Calculated properties

Within ωB97M-V/SMD//B3LYP-D4 with no outer waters, [WO2(C2H3O2)2(OH)2]2− in water (distorted octahedral, singlet, ligand bound by 2 carboxyl O; ligand, in any protonation state: acetate) is found to have an E(HOMO) of -9.881 eV, a LUMO eigenvalue (state may have diffuse character) of 0.954 eV, a gas-to-solution transfer energy (continuum solvent model) of -787.2 kJ mol⁻¹ and an electric dipole moment with respect to the center of mass of 1.72 D.
N substituting for one Co atom at a depth of 3.0 Å in Co/Si-terminated CoSi(100) (N relaxes off the site) was studied in BEEF-vdW on rescaled rev-vdW-DF2 geometries (remark: the same calculation in rev-vdW-DF2 missed its lab check on pure metals), where its seg. energy (ref. like site at depth 4.3 Å, negative favors this site) equals -0.41 eV.
Within r²SCAN+rVV10//rev-vdW-DF2, HCHO adsorbed on the Cu(111) surface (remark: the same calculation in rev-vdW-DF2 missed its lab check) is found to have an adsorption energy, with more negative values meaning stronger binding of -0.60 eV and an energy of formation from CH4(g), H2O(g) and H2(g) of 2.01 eV.
the reaction 3 Rh(CH2CHCH2)(CO)2(g) + 4 SiH4(g) → Rh3Si4(s) + 3 CH3CHCH2(g) + 6 CO(g) + 13/2 H2(g) was studied in optB88-vdW//rev-vdW-DF2 (remark: this method missed its lab check, putting depositions too far uphill), where its reaction energy from total electronic energies equals -3.16 eV, its Gibbs free energy change at 200 °C for gaseous reactants and products each at 1 bar equals -8.40 eV, its Gibbs free energy change at 300 °C for gaseous reactants and products each at 1 bar equals -9.43 eV and its Gibbs free energy change at 400 °C for gaseous reactants and products each at 1 bar equals -10.47 eV.
The (0001) intrinsic stacking fault with ...ABABCACA... stacking in hexagonal cadmium sulphide (CdS) in P63mc (under 2% compressive biaxial strain in the plane) was studied in DFT-r2SCAN (remark: not checked against measurements), where its fault energy per unit area equals 8.6 mJ/m².
a free-standing (001) film of 4 cation layers cut from polar orthorhombic (Pca21) HfO2 (polar axis c, with 1 × (F⁻ added on the positive face and O replaced by F on the negative face) per 26 Å² cell) was studied in LDA on r²SCAN+rVV10 geometries (remark: not checked against measurements; rough, as the bare film leaves this phase), where its energy change relative to the clean slab per surface charge pair added, with HF uptake and H2O release (negative if favourable) equals -2.554 eV.
Within HSE06 on r²SCAN geometries, a Zn atom (bonded to 4 O; 3.57 Å from the defect) at an O vacancy (charge 0; the missing O was bonded to 2 In and 2 Zn; nearest metals Zn at 1.8 Å, In at 1.9 Å, Zn at 2.2 Å, In at 2.5 Å and In at 2.9 Å) in amorphous In-Ga-Zn-O (In:Ga:Zn = 2:1:2) (remark: such values missed their lab check; a learned potential made the glass; it may ionize in a larger cell) is found to have an electric quadrupole interaction constant C_Q(⁶⁷Zn) of 26.5 MHz.
Within r²SCAN on HSE06 geometries, the (V(O) + V(Si)) complex in sinoite (disilicon dinitride oxide) (charge -1, spin 1/2, about C1 symmetry, nucleus: N with 2 Si at 1.63 Å, 2.98 Å from the atom with the most spin) is found to have a ¹⁴N quadrupole coupling constant e²qQ/h of -1.28 MHz and a spin-up minus spin-down electron count in the atom's Voronoi cell of 0.084 electrons.
the gas-phase reaction Sb(OiPr)3 → Sb(OH)(OiPr)2 + propene was studied in ωB97M(2)//PBE0-D3(BJ) (remark: not checked against measurements), where its enthalpy of activation at 298 K (one step) equals 242.1 kJ mol⁻¹.
TaF5 on H-precovered Ru(0001) at one monolayer, H in fcc hollows (coverage 0.99 per nm², intact) was studied in r²SCAN+rVV10, where its surface deformation energy equals 0.01 eV, its adsorbate deformation energy equals 0.16 eV, its interaction energy of the deformed adsorbate and surface equals -0.60 eV, its nonlocal dispersion contribution to the adsorption energy equals -0.35 eV, its adsorption-induced change in zero-point energy equals 0.01 eV and its highest adsorbate harmonic frequency equals 732 1/cm.
A C atom (bonded to 3 H and Sn; one of 4 alike) of gaseous tetramethyltin (SnMe4) (isolated molecule) was studied in r²SCAN ΔSCF on r²SCAN+rVV10 geometries, where its C 1s photoelectron peak position on a vacuum-referenced binding-energy scale calibrated with one experimental line equals 289.58 eV, its C 1s core-level shift with respect to C bound to 4 H atoms in gaseous CH4 equals -1.26 eV, its C 1s binding-energy shift excluding final-state relaxation, relative to C coordinated to 4 H in gaseous CH4 equals 0.04 eV and its core-hole screening part of the C 1s CLS relative to C coordinated to 4 H in an isolated CH4 molecule equals -1.30 eV.
Within DFT-HSE06, oxygen-vacancy–hydrogen complex near the interface of an amorphous Al2O3 film on amorphous InGa3Zn2O8 (5.2 Å into the amorphous Al2O3 from interface 1) (remark: one site in one model; a lower structure may be missing; not checked against measurements) is found to have an E_b(H) referenced to H interstitial 4.1 Å inside a-Al2O3, bound > 0, E_F = E_C of a-InGa3Zn2O8 of 0.71 eV.
An O atom (in Cl3H2HfO3Si; bonded to H and Si; accepting an H bond from O, donating an H bond to O; one of 2 alike) of the adsorbed product of the step Si-O-H* + HfCl4 → Si-O-HfCl3* + HCl (earlier: SiCl4 binds at O-H and loses Cl as HCl, then H2O replaces the grafted group's Cl with OH, releasing HCl (three times)) on α-cristobalite SiO2(101) slab with single (Q3) silanols at a coverage of 4.9 nm⁻² (coverage 0.61 per nm²) was studied in PBEsol ΔSCF on r²SCAN+rVV10 geometries (remark: its lab check passed, but had no case like this; the product may have lower forms), where its O 1s binding energy (referenced to the vacuum level of the adsorbate-free surface, calibrated to one measured line) equals 537.93 eV and its O 1s binding energy shift relative to the substrate peak equals -0.02 eV.
CHC adsorbed on Pt(111) was studied in RPBE//rev-vdW-DF2 (remark: the same calculation in rev-vdW-DF2 missed its lab check), where its E_form using CH4 gas and H2 gas as references equals 3.72 eV.
Within harmonic transition-state theory on RPBE//rev-vdW-DF2, the reaction Mo(NH3)* → Mo* + NH3* on Mo/N-terminated β-Mo2N(001) (remark: the program warned about an electronic state) is found to have a log10 of the reverse rate constant in s⁻¹ at 300 °C, per site at unit coverages of 7.2.
AlFI(a) → AlF(a) + I(a) on RhAl(110)-Al/Rh was studied in RPBE//rev-vdW-DF2 (remark: this method puts whole depositions too far uphill; a pose with a barely broken bond is lower), where its reaction energy relative to isolated adsorbed species, without coadsorbate interactions equals -0.55 eV.